| Compound | Space group | System | Functional | Remark | Result |
|---|---|---|---|---|---|
| Ag2HgSiS4 | Pmn2_1 | Al_Si | r²SCAN with HSE06 band edges | further charges may be stable | unpaired electrons (charge 0) 1; unpaired electrons (charge -1) 0.00 |
| cristobalite-like BPO4 | - | V_B | r²SCAN with HSE06 band edges | further charges may be stable | zero phonon line (electron capture at charge -2) 3.76 eV; relaxation energy (electron capture at charge -2) 1.48 eV; mean phonon energy (electron capture at charge -2) 112 meV; lower bound on the Huang Rhys factor (electron capture at charge -2) 13.3; classical barrier to nonradiative capture (electron capture at charge -2) 0.88 eV; emission peak if radiative (electron capture at charge -2) 2.28 eV |
| (102)-oriented ordered CdTe0.5S0.5 surface | I-42d | Cd termination above Cd2Te2S2, from the bulk band edges | r²SCAN+rVV10 | - | ionization potential 5.78 eV |
| VSb2O5 | Pnma | (011) surface, ending in O over Sb, O and VO, from the bulk band edges | r²SCAN+U | - | electron affinity 3.11 eV |
| Nb1−xAux (x = 0.75) | Im-3m | random mixed crystal | r2SCAN | The cell didn't keep the structure that is given, since it was strained by 20%, so its values are those of a distorted form | mean lengths of the given structures bonds (Nb–Nb) 2.89 Å; mean lengths of the given structures bonds (Nb–Au) 2.91 Å; mean lengths of the given structures bonds (Au–Au) 2.93 Å |
| (010)-oriented SrGa2O4 surface | P2_1/c | O termination above 2 O | r2SCAN | - | calculated gap at face 2.21 eV |
| (01-18)-oriented CdGaSbSe surface | R3m | CdGaSb termination above Se, from the bulk band edges | HSE06 | - | ionization potential 5.12 eV |
| ScSn3 | Cmcm | (110) surface, ending in Sc over Sn | r2SCAN | - | tensile surface stress averaged over directions 1.0 N/m |